First-principles data

conversion of adsorbed MoF5 and adsorbed SiCl3 into adsorbed MoF4 and adsorbed SiCl3F on Si-terminated Mo5Si3(110) by rev-vdW-DF2 (remark: a much lower path may exist; further bonds break past the saddle) => Mo-F distance in the transition state (breaking bond) 2.38 Å, F-Si distance in the transition state (forming bond) 2.40 Å, magnitude of the transition state's imaginary frequency (rigid slab) 220 cm-1, net Bader charge on the adsorbate in the transition state -2.36 e, zero-point correction to the forward barrier -0.05 eV